Simulation summary

We ran r2SCAN+rVV10 on a sheet of Th2SeS5 (space group Pm) (2 layers) (remark: doubtful) and found that its E_vac − E_VBM is 6.38 eV.
We ran LDA on a 2D form of BP (boron phosphide) (space group P6₃/mmc, no. 194) (1 layer) and found that its E_vac − E_VBM is 5.28 eV.
We ran PBEsol on the (010) surface plane of ordered Ga₀.₅Al₀.₅N (space group Pmc2₁, no. 26) (16.3 Å film) and found that its E_vac − E_VBM is 5.89 eV.
When a 2D form of beta-magnesium chloride (space group P3̄m1, no. 164) (3 layers) is calculated with PBE+D3(BJ), the E_vac − E_VBM is 8.09 eV.
When the (11-20) surface of Zn2SSe (space group R3m) (5.8 Å film) is calculated with LDA, the E_vac − E_VBM is 6.03 eV.
We ran HSE06@PBE on the (0001) surface plane of Bi₂O₃ (bismuth oxide) (space group R3̄c, no. 167) (6.9 Å film) and found that its E_vac − E_VBM is 4.94 eV.
We ran PBEsol on the (010) surface plane of Sc₂YN₃ (space group Immm, no. 71) (6.9 Å film) and found that its E_vac − E_VBM is 3.37 eV.
We ran r2SCAN on the (112̄0) surface plane of ordered Mg₀.₅Cd₀.₅S (space group R3m, no. 160) (6.1 Å film) and found that its E_vac − E_VBM is 6.28 eV.
We ran PBEsol+D3 on the (010) surface plane of Ga₂AlIn₃P₃As₃ (space group Cm, no. 8) (18.3 Å film) and found that its E_vac − E_VBM is 4.80 eV.
When the (001) surface plane of high-temperature clinoenstatite (magnesium metasilicate) (4.9 Å film) is calculated with PBE+D3, the E_vac − E_VBM is 5.62 eV.
We ran HSEsol on the (110) surface plane of GaB₂As₃ (space group Cmc2₁, no. 36) (16.1 Å film) and found that its E_vac − E_VBM is 5.16 eV.
We ran PBE on the (11-20) surface of Si2CGe (space group P3m1) (3.5 Å film) and found that its E_vac − E_VBM is 4.81 eV.